CaY2SnO6 (#146), +4.5% (10-10) biaxial strain / G0W0+BSE / refractive index at 589 nm including excitonic effects: 2.060
HfMoSi2C4 (#156) / r²SCAN+SOC / density of states within about 0.2 eV of the Fermi energy: 0.329 states/eV per atom
SrB2PtO6 (#148), under an applied pressure of 6 GPa / HSE06 / calculated band gap: 4.13 eV
L12 TaRh3 (#221) / LDA / lowest zone-centre optic mode frequency (negative when imaginary): 134.4 1/cm
Mg2ZnCu2O5 (#44) / PBEsol+U / calculated band gap: 0.00 eV
Hf2SnSiO8 (#119) / MACE-MPA-0 (machine-learned potential) (remark: doubtful: the cell and its end members may not have kept one structure) / mixing energy relative to HfSiO4 and HfSnO4 in the I41/amd structure: 23.45 meV/atom
gallium ferrite (#194) / PBEsol (remark: not the ground state) / lowest zone-centre optic mode frequency (negative when imaginary): 77.99 1/cm
RhCu (#38) / PBEsol / formation energy from the elements: 0.11 eV/atom